First-principles data

According to DFT-r2SCAN, an In atom (bonded to 6 O; 3.41 Å from the defect) at an O vacancy holding one H (charge +1; as H on metal; the missing O was bonded to 4 In; nearest metals In at 2.0 Å, In at 2.4 Å, In at 2.5 Å, In at 2.6 Å and In at 3.4 Å) in In₂O₃ in the amorphous phase (remark: such values missed their lab check, which had only other elements; a learned potential made the glass) has a quadrupole coupling constant C_Q of ¹¹⁵In of 126 MHz and an asymmetry parameter η of the electric field gradient tensor of 0.43.
According to HSE06 on r2SCAN geometries, an In atom (bonded to 6 O; 3.70 Å from the defect) at an O vacancy (charge 0; the missing O was bonded to 1 In, 1 Ga and 1 Zn; nearest metals In at 1.8 Å, Ga at 2.5 Å, Zn at 2.6 Å, Zn at 2.7 Å and In at 3.3 Å) in amorphous phase of In-Ga-Zn-O with 3:2:1 cation stoichiometry (remark: such values missed their lab check, which had only other elements; a learned potential made the glass; it may ionize in a larger cell) has a quadrupole coupling constant C_Q of ¹¹⁵In of -62 MHz.
According to HSE06 on r2SCAN geometries, an In atom (bonded to 5 O; 3.28 Å from the defect) at an O vacancy holding two H (charge +2; as one H on metal and a hydroxyl; the missing O was bonded to 2 Ga; nearest metals Ga at 1.8 Å, Ga at 2.0 Å, Ga at 2.7 Å, In at 3.3 Å and In at 3.5 Å) in amorphous InGaO_x (In/Ga = 1/2) (remark: such values missed their lab check, which had only other elements; a learned potential made the glass) has a quadrupole coupling constant C_Q of ¹¹⁵In of 276 MHz.
At the LAK on r2SCAN geometries level, an In atom (bonded to 5 O; 2.87 Å from the defect) at two interstitial H from a split H2 (charge 0; as one H on metal and a hydroxyl; the metals nearest to either H are In at 1.8 Å, Zn at 2.3 Å, Zn at 2.4 Å, In at 2.8 Å and In at 2.8 Å) in amorphous In-Zn oxide (In:Zn = 5:1) (remark: such values missed their lab check, which had only other elements; a learned potential made the glass) shows a quadrupole coupling constant C_Q of ¹¹⁵In of -313 MHz.
At the DFT-r2SCAN level, an In atom (bonded to 6 O; 3.39 Å from the defect) at an O vacancy (charge 0; the missing O was bonded to 2 In and 2 Zn; nearest metals In at 1.6 Å, In at 1.9 Å, Zn at 2.3 Å, Zn at 2.7 Å and Zn at 2.9 Å) in amorphous In-Ga-Zn oxide (In:Ga:Zn = 5:1:6) (remark: such values missed their lab check, which had only other elements; a learned potential made the glass) shows a quadrupole coupling constant C_Q of ¹¹⁵In of -118 MHz and an asymmetry parameter η of the electric field gradient tensor of 0.56.
According to DFT-r2SCAN, an In atom (bonded to 6 O and 1 H; to 6 O without the defect; 2.14 Å from the defect) at an O vacancy holding one H (charge +1; as H on metal; the missing O was bonded to 3 In and 1 Ga; nearest metals In at 2.1 Å, Ga at 2.2 Å, In at 2.2 Å, In at 2.5 Å and In at 3.4 Å) in amorphous InGaO_x (In/Ga = 3/1) (remark: such values missed their lab check, which had only other elements; a learned potential made the glass) has a quadrupole coupling constant C_Q of ¹¹⁵In of 122 MHz and an asymmetry parameter η of the electric field gradient tensor of 0.76.
According to DFT-r2SCAN, an In atom (bonded to 6 O; 3.73 Å from the defect) at interstitial H (charge -1; as H on metal; nearest metals Zn at 1.6 Å, In at 1.9 Å, Ga at 2.8 Å, In at 2.9 Å and Ga at 3.0 Å) in amorphous phase of In-Ga-Zn-O with 4:1:1 cation stoichiometry (remark: such values missed their lab check, which had only other elements; a learned potential made the glass; usually not the lowest form at this charge; includes a lasting rearrangement of the glass; the sign means little, as η is near 1) has a quadrupole coupling constant C_Q of ¹¹⁵In of -111 MHz and an asymmetry parameter η of the electric field gradient tensor of 0.91.
At the DFT-r2SCAN level, an In atom (neighbours O at 2.01, 2.14, 2.15 and 2.28 Å; H at 1.75 Å; nearest metal Ga at 2.97 Å; 1.75 Å from the defect) at an O vacancy with one H 2.7 Å away (charge -1; as H on metal; the missing O was bonded to 4 In; the metals nearest to the vacant site are In at 1.9 Å, In at 2.3 Å, In at 2.6 Å, In at 2.7 Å and In at 2.8 Å) in amorphous In-Ga-Zn oxide (In:Ga:Zn = 3:1:1) (remark: such values missed their lab check, which had only other elements; a learned potential made the glass; it may ionize in a larger cell; metals trap two of the electrons, and in HSE06 such forms are almost never as stable as charge +1) shows a quadrupole coupling constant C_Q of ¹¹⁵In of -359 MHz and an asymmetry parameter η of the electric field gradient tensor of 0.18.
According to DFT-r2SCAN, an In atom (bonded to 5 O; to 6 O without the defect; 2.54 Å from the defect) at an O vacancy (charge +2; the missing O was bonded to 1 In and 3 Zn; nearest metals Zn at 1.9 Å, Zn at 2.1 Å, In at 2.5 Å, Zn at 2.6 Å and Zn at 3.1 Å) in amorphous In-Ga-Zn oxide (In:Ga:Zn = 2:1:3) (remark: such values missed their lab check, which had only other elements; a learned potential made the glass) has a quadrupole coupling constant C_Q of ¹¹⁵In of -90 MHz and an asymmetry parameter η of the electric field gradient tensor of 0.34.
According to HSE06 on r2SCAN geometries, an In atom (bonded to 6 O at 2.15 to 2.35 Å) in amorphous phase of In-Ga-Zn-O with 2:1:1 cation stoichiometry (quenched, defect-free, sample ID 8) (remark: such values missed their lab check, which had only other elements; a learned potential made the glass) has a quadrupole coupling constant C_Q of ¹¹⁵In of -143 MHz.
At the HSE06 on r2SCAN geometries level, an In atom (bonded to 6 O at 2.01 to 2.56 Å) in amorphous InGaO_x (In/Ga = 1/1) (quenched, defect-free, sample ID 7) (remark: such values missed their lab check, which had only other elements; a learned potential made the glass) shows a quadrupole coupling constant C_Q of ¹¹⁵In of -529 MHz.
According to HSE06 on r2SCAN geometries, an In atom (bonded to 5 O at 2.07 to 2.28 Å) in amorphous phase of In-Ga-Zn-O with 10:1:1 cation stoichiometry (quenched, defect-free, sample ID 5) (remark: such values missed their lab check, which had only other elements; a learned potential made the glass) has a quadrupole coupling constant C_Q of ¹¹⁵In of 280 MHz.